Calculated properties

Task: estimate the GGA-PBEsol result for Ba1 P10 Si7 (space group P1) ((001)-plane biaxial strain: +0.8%).
Answer: volume 20 Å³/atom

Q: What does r²SCAN give for Sr2Rh2Ru intermetallic (space group Immm)?
A: The calculated band gap is 0.0 eV.

Task: estimate the GGA-PBEsol result for Ta6V2Au intermetallic (space group Immm).
Answer: elastic Debye temperature 276.5 K

Task: estimate the LDA result for MnFe4Al3 intermetallic (space group P4/mmm) (uniaxially strained by -1% along [001]) (remark: doubtful).
Answer: volume 11 Å³/atom